| compound | symmetry | case | theory | result |
|---|---|---|---|---|
| ZnBe2Te3 | P63mc | - | hybrid DFT (HSE06) | calculated E_g^dir 3.15 eV |
| Ba2Ag | R-3m | - | r2SCAN+rVV10 | ρ 4.27 g cm⁻³; energy relative to the most stable decomposition products 72 meV/atom; cohesive energy 2.62 eV per atom; density of states at the Fermi level 1.00 per eV per atom |
| (041) HfPo2Te3 surface | Cmcm | - | r2SCAN+rVV10 | specific surface energy 0.21 J m⁻² |
| Ir3Sn2Ge | P-62m | - | DFT (r2SCAN) | total magnetic moment per atom 0.00 μB/atom |
| Rb4LiSn8TeI3Cl16 | P1 | - | r2SCAN, on the structure from HSEsol | electronic contribution to the dielectric constant (r2SCAN) 4.05 |
| Mg2HgZn2Se5 | I-4m2 | - | Boltzmann equation in r2SCAN+rVV10 | relative coherence contribution to the lattice thermal conductivity at room temperature (BTE, r2SCAN) 4.34 %; anisotropy factor κ_lat(max)/κ_lat(min) at room temperature from the BTE with the r2SCAN meta-GGA 3.38; lowest directional κ_L at room temperature (r2SCAN, phonon BTE) 0.96 W/(m·K); average frequency-normalised phonon linewidth at room temperature (Boltzmann transport, r2SCAN) 2.77 %; average κ_lat (r2SCAN+vdW, 300 K) 2.5 W/(m·K) |
| SiSeS | I41/a | temperature: 300 | DFT (r2SCAN) | c-axis phonon thermal conductivity κ_ph at room temperature (Boltzmann transport equation, r²SCAN meta-GGA) 0.42 W/(m·K) |
| Tl2CuCdScTe4 | Cm | - | r2SCAN's bands fitted to HSE06's (with spin-orbit coupling) | E_g used (HSE06+SOC) 1.23 eV |
| CdIn2GeN4 | I-4 | - | r2SCAN+rVV10 | formation energy -0.12 eV per atom |
| Ta6Co16Si7 G phase | - | - | DFT (r2SCAN) | elastic shear modulus 141 GPa; Young's modulus 355 GPa |
| MgGa2SiP4 | I-42m | - | DFT (r2SCAN) | formation energy -0.51 eV per atom |
| ordered In0.25Al0.75Bi | I-42m | - | Meep, on r2SCAN | WGP ER (λ = 365 nm) 52.4 dB; wire-grid polarizer transmittance at 365 nm 58 % |